[DFT-PBE] Nb2Mo5 [Fmmm, No. 69], +1% uniaxial deformation along [100]: mean density of states in a window of roughly ±0.2 eV centred on EF = 0.536 states/eV per atom
[vdW-DF-cx] ZrTaC2 [R-3m, No. 166]: mean density of states in a window of roughly ±0.2 eV centred on EF = 0.289 states/eV per atom, average Fermi velocity = 7.162 10⁵ m/s
[DFT-PBE] ordered Mg0.25Hg0.75S0.75Se0.25 [Pm, No. 6]: average of the 4 shortest interatomic distances from the Hg site = 2.620 Å
[SevenNet-l3i5 (machine-learned potential)] HfZrTiN3 [Imm2, No. 44]: volume per atom = 11 Å^3/atom
[DFT-PBE] Ni3Cu4 [C2/m, No. 12], +1.5% uniaxial deformation along [010]: calculated band gap = 0.0 eV
[DFT-r2SCAN] SiSn [R-3m]: compression modulus = 56 GPa
[DFT-PBEsol] Si2CGe [I-42d, No. 122], +1.5% biaxial (100) strain at constant perpendicular cell length: wavenumber of the lowest-lying optical phonon at the Brillouin zone centre (negative if imaginary) = 145.8 cm⁻¹
[DFT-PBE] Te6O11Br2 [Cmcm, No. 63], strained +4.5% in shear between [001] and [010]: electron band mass = 0.93 m₀
[MACE-MPA-0 (machine-learned potential)] LuSc2N3 [Immm, No. 71], +1.6% uniaxial deformation along [001] (remark: without LO-TO splitting): ω_max(Γ) = 537 cm⁻¹
[PBE+D3] ordered InAs0.75Sb0.25 [Pc, No. 7] (remark: doubtful: it includes the strain energy of another functional's geometry): E_f = -0.2 eV atom⁻¹
[PET-OMat-S (machine-learned potential)] LiInPI [R3m, No. 160]: wavenumber of the lowest-lying optical phonon at the Brillouin zone centre (negative if imaginary) = -25.22 cm⁻¹
[DFT-PBE] α-tin: νH = 0.247, hardness (Vickers, empirical estimate) = 3.133 GPa, isotropic aggregate VP = 3.422 km s⁻¹, vt (polycrystal) = 1.983 km s⁻¹, θD from the mean sound velocity = 196.0 K; vs measured: Debye temperature = 210 K (gray); Sn (I41/amd): longitudinal speed of sound = 3320 m/s (298 K, rolled), transverse speed of sound = 1609 m/s; Sn (bct, I41/amd): Vickers hardness = 5 kgf/mm² (annealed); Sn (beta (white tin), I41/amd): Poisson's ratio = 0.33
[LAK] ordered Hf0.5Ti0.5S2 [I-4m2, No. 119]: E_f = -1.5 eV atom⁻¹
[LDA (VWN)] lead tin fluoride [C2221, No. 20], starting from the C2221 structure, form 1: calculated smallest direct gap = 3.064 eV; vs measured: PbSnF4 (fluorite, Fm-3m): band gap = 3.5 eV (quenched to room temperature)
[DFT-PBEsol] Ta2CoNiSi2 [R3m, No. 160]: volume per atom = 15 Å^3/atom
[DFT-PBE] Ga6AlN7 [C2/m, No. 12] (remark: doubtful): electron band mass = 0.24 m₀